First-principles data

* cleavage of adsorbed SiC(CH$_{3}$)(NCH$_{3}$)$_{2}$ into a surface-bound N,N'-dimethylacetamidinate ligand and one silicon adatom on Ir(111), Me-amd: N,N'-dimethylacetamidinate: r²SCAN+rVV10//rev-vdW-DF2 (remark: the same calculation in rev-vdW-DF2 missed its lab check; no saddle was found on the path) activation energy along the proposed path, from the adsorbed reactant 0.00 eV
* reaction Ta((CH3)3CN)(N(CH3)2)2N* → Ta((CH3)3CN)(N(CH3)2)2* + N* on N-terminated ε-TaN(10-11): optB88-vdW//rev-vdW-DF2 (remark: the same calculation in rev-vdW-DF2 missed its lab check; no saddle was found on the path) activation energy along the proposed path, from the adsorbed reactant 0.60 eV
* scission of surface-bound Al(CH$_{3}$)F$_{2}$ into surface-bound AlF$_{2}$ and CH$_{3}$ on the Al/Co termination of CoAl(110): RPBE//rev-vdW-DF2 (remark: no saddle, as the path falls straight to the products) activation energy along the proposed path, from the adsorbed reactant 0.34 eV, apparent barrier along the proposed path, referenced to the gas-phase reactant -0.61 eV
* CF$_{2}$O* dissociation to CFO* + F* at the (111) surface of rhodium: r²SCAN+rVV10//rev-vdW-DF2 (remark: the same calculation in rev-vdW-DF2 missed its lab check; no saddle was found on the path; the slab's lower magnetic state isn't used) activation energy along the proposed path, from the adsorbed reactant 0.13 eV, apparent barrier along the proposed path, referenced to the gas-phase reactant -0.75 eV
* the reaction SiH2I* → SiH2* + I* on Si-terminated NiSi2(111): rev-vdW-DF2 (remark: this method missed its lab check; no saddle, as the path falls straight to the products) activation energy along the proposed path, from the adsorbed reactant 0.41 eV
* CH$_{3}$N(CH$_{2}$)CH$_{2}$O* dissociation to CH$_{3}$N(CH$_{2}$)CH$_{2}$* + O* at the (111) surface of copper: optB88-vdW//rev-vdW-DF2 (remark: the same calculation in rev-vdW-DF2 missed its lab check; no saddle was found on the path; the top lies below the separated reactants or products) activation energy along the proposed path, from the adsorbed reactant 0.53 eV
* surface reaction Ti(NH)Cl$_{4}$(ads) → Ti(HCl)NCl$_{3}$(ads) on TiN(100) with N/Ti termination: r²SCAN+rVV10//rev-vdW-DF2 (remark: the same calculation in rev-vdW-DF2 missed its lab check; no saddle was found on the path) activation energy along the proposed path, from the adsorbed reactant 1.50 eV
* the reaction Al(CH3CH(CH2)CH3)2(CH3)* → Al(CH3CH(CH2)CH3)2* + CH3* on Al-terminated Al3Ti(110): rev-vdW-DF2 (remark: this method missed its lab check; no saddle, as the path falls straight to the products; further bonds break past the saddle; the top lies below the separated reactants or products) activation energy along the proposed path, from the adsorbed reactant -0.01 eV, apparent barrier along the proposed path, referenced to the gas-phase reactant -1.05 eV
* the reaction cyclo[C(CH2CH3)(SiH3)CHCHCHCH]* → cyclo[C(CH2CH3)(SiH2)CHCHCHCH]* + H* on Ni/Si-terminated NiSi(111): r²SCAN+rVV10//rev-vdW-DF2 (remark: the same calculation in rev-vdW-DF2 missed its lab check; no saddle, as the path falls straight to the products) activation energy along the proposed path, from the adsorbed reactant 0.13 eV, apparent barrier along the proposed path, referenced to the gas-phase reactant -1.94 eV
* W–ligand bond scission on W(110) (W((CH$_{3}$)$_{3}$CN)2* → W((CH$_{3}$)$_{3}$CN)* + (CH$_{3}$)$_{3}$CN*): RPBE//rev-vdW-DF2 (remark: no saddle, and the path may rise further) activation energy along the proposed path, from the adsorbed reactant 1.13 eV
* Mo(NH)F$_{2}$* rearrangement to Mo(HF)NF* over Mo/N-terminated β-Mo$_{2}$N(001): rev-vdW-DF2 (remark: this method missed its lab check; no saddle, and the path may rise further; the top lies below the separated reactants or products) activation energy along the proposed path, from the adsorbed reactant 1.58 eV
* the reaction ZnF2* → ZnF* + F* on Ru(0001): RPBE//rev-vdW-DF2 (remark: no saddle was found on the path; the top lies below the separated reactants or products) activation energy along the proposed path, from the adsorbed reactant -0.03 eV, apparent barrier along the proposed path, referenced to the gas-phase reactant -0.97 eV